* intermetallic La5Au2 in C2/c: r²SCAN computed bandgap energy 0.00 eV
* Ag2GeTeS2 in Imm2: HSE06 computed bandgap energy 0.97 eV
* Li2SiO3 in Cmc2_1: HSE06 computed bandgap energy 7.23 eV
* Hf3ZrC4 in Pm-3m: r²SCAN computed bandgap energy 0.00 eV
* Pb2As3O6Br in P21/m: r2SCAN+rVV10 computed bandgap energy 3.60 eV
* LaAgOS in P4/nmm: HSE06 computed bandgap energy 2.38 eV
* AgCuZnSiTe4 in I-4: DD-r2SCANH with spin-orbit coupling computed bandgap energy 1.43 eV
* CdIn4Sb4S in R3m: r²SCAN (remark: without spin-orbit coupling) computed bandgap energy 0.00 eV
* Nb4H3Se2S6 in P6_3/mmc: r2SCAN+rVV10 computed bandgap energy 0.00 eV
* Ag3Hg2In3Te8 in P-4: r2SCANh computed bandgap energy 0.73 eV
* Cd2SnGeP4 in I-4: HSE06 computed bandgap energy 1.41 eV
* radium chromium sulfide (Ra3Cr2S6) in R-3c: HSE06 computed bandgap energy 2.11 eV
* zirconium titanium oxide (Zr2TiO6) in P4_2/mnm: HSE06 computed bandgap energy 4.20 eV
* Pb(SeO3)2 in P2_1/c: HSE06 computed bandgap energy 2.81 eV
* scheelite-type NaTcO4 in I41/a: HSE06 computed bandgap energy 4.21 eV
* samarium vanadium oxide (SmVO4) in I4_1/amd: HSE06 (remark: 4f levels left out) computed bandgap energy 4.51 eV
* bismuth manganese oxide (BiMn2O6) in P-31m: HSE06 computed bandgap energy 0.00 eV
* tetragonal BaWO4: HSE06 computed bandgap energy 6.42 eV
* alpha-Bi2O3 in P2_1/c: DD-RSH-CAM with spin-orbit coupling computed bandgap energy 3.47 eV [experiment: band gap = 2.8 eV (approximate)]
* lutetium tungsten oxide (Lu2WO6) in P2/c: an optimally tuned hybrid with spin-orbit coupling computed bandgap energy 5.31 eV
* tetragonal TlSe in I4/mcm: r2SCAN+rVV10 computed bandgap energy 0.14 eV [experiment: band gap = 0.74 eV (298 K)]
* V4SiN3 in P6_3/mmc: PBEsol computed bandgap energy 0.00 eV
* rubidium bismuth oxide (Rb3BiO3) in P2_13: HSE06 computed bandgap energy 4.40 eV
* L10 PdAu in P4/mmm: r²SCAN computed bandgap energy 0.00 eV